First-principles data

Calculations on selenium on the oxygen site (Se_O) in indium gallium zinc oxide [P2/m] (cations ordered, O site, first shell of 1 Ga + 3 In with mean distance 2.15 Å, m_tot = 0 μB at q = +6 and 1 μB at q = +5, metastable (not lowest-energy) state at q = +6) with HISS (remark: it has rearranged away from the named sites; the same atoms are lower as another defect; one charge is never the lowest (negative U); an unsure charge correction; one vibration describes it poorly; such values missed their lab check) yield a SHR in charge state +6, from the geometry of charge state +5 of 63, an effective phonon energy ħΩ in charge state +6, along the +6/+5 configuration coordinate of 48 meV and an effective phonon energy ħΩ in charge state +5, along the +6/+5 configuration coordinate of 25 meV.